With r²SCAN+U, we obtain for V2O3 [Pna21] a ΔH$_{f}$ of -2.46 eV per atom. When V2O3 (R-3c) is measured, the formation enthalpy is -1210 kJ/mol (298 K).
Calculations on CrSnS2 [R-3m] with DFT (r2SCAN) yield a net magnetization of 0.00 μB/atom.